Computed values

| Formula | Case | Functional | Remark | Trap energy ET − EV for the +1/0 transition, with respect to the a-La₂O₃ valence band [eV] | (+1/0) charge transition level below the CBM of amorphous La₂O₃ [eV] | Trap energy ET − EV for the +1/0 transition, with respect to the a-SiO₂ valence band [eV] | (+1/0) charge transition level below the CBM of amorphous SiO₂ [eV] |
|---|---|---|---|---|---|---|---|
| an O vacancy near the interface of amorphous La2O3 on amorphous SiO2 | 5.8 Å into the amorphous La2O3 from interface 2, at a site bonded to 3 La | DFT-HSE06 | one site in one model; the glass itself may hold the carrier; this method missed its lab check | 4.25 | 0.48 | 6.31 | 1.16 |